DFT results

YLaGeI2 (R3m), 2D sheet, 2-layer slab by PBE (remark: doubtful) → ionization potential 4.46 eV